First-principles data

Crystal & Case & Method & Remark & Effective formation energy (stoichiometric bulk reference, 300 °C) [eV] \\
\hline
surface V_Si on PdSi(001) (MnP prototype, Si termination) & ideal cut, lowest-energy termination & r²SCAN & not checked against measurements; its lowest form is 2 × Si vacancy plus Si adatom; a lower form of the defect may exist; may depend on the cell's size; may not be converged with the cell's size; this ideal face wouldn't be stable in equilibrium & -2.04 \\